Calculated properties

* hafnium oxide (HfO₂) [Pca2₁, no. 29], Si(Hf)–Oᵢ center, charge state -2, 3-fold coordinated O site, C1 symmetry: PBEsol at r²SCAN's lattice average distance between the defect Si atom and 4 neighboring O atoms 1.696 Å, d_min(O–Si) at the defect 1.675 Å
* HfZrO4 [Pc], Si on Hf's site next to W on Hf's site, polar orthorhombic phase, Hf and Zr in alternate (001) planes, charge +2, C1 symmetry: RPBE at r²SCAN's lattice ⟨d(Si–O)⟩ (defect Si, 4 neighbors, 96-site cell, 1 k-point) 1.683 Å
* beta-gallium oxide [C2/m, no. 12], Si(Ga)–Ti(Ga) center, charge state +1, occupying a 4-coordinated and a 6-coordinated Ga site, Cs point symmetry: RPBE at r²SCAN's lattice average distance between the defect Si atom and 4 neighboring O atoms 1.656 Å